First-principles data

| Crystal | Symmetry | System | Method | Remark | Cell volume per atom [Å3/atom] |
|---|---|---|---|---|---|
| WRh2Co | Ama2 | - | r2SCAN meta-GGA | doubtful | 13 |
| RbCl<sub>2</sub> | I4/mmm | +3% equibiaxial strain in (110) | r2SCAN meta-GGA | - | 38 |